Computed values

formula & symmetry & method & result \\
\hline
orthorhombic BaTm$_2$NiO$_5$ & Pnma & r2SCAN+U & G 80.3 GPa; E 204 GPa; Poisson's ratio 0.27; density 8.63 g/cm3; bulk modulus (K) 149 GPa; universal anisotropy factor A$_U$ 0.44 \\
monoclinic La$_4$Sb$_2$N$_2$S & C2/m & r2SCAN+rVV10 & ε″ (interband, 0.5 eV) 1.1; ε″ (interband, 0.75 eV) 1.9; ε″ (interband, 1 eV) 1.8; ε″ (interband, 1.25 eV) 2.3; ε″ (interband, 1.5 eV) 3.0; ε″ (interband, 2 eV) 3.4 \\
orthorhombic ZrNi$_5$Si$_2$ & Immm & r2SCAN & ratio of absorption cross-section to particle volume for a small sphere suspended in water at wavelengths of 400 to 700 nm 18 μm²/μm³; ratio of absorption cross-section to particle volume for a small sphere suspended in water at wavelengths of 700 to 1350 nm 4.7 μm²/μm³ \\
orthorhombic Cr$_3$Ta$_8$O$_{24}$ & Imm2 & r2SCAN+U & ΔH$_f$ -2.93 eV atom⁻¹ \\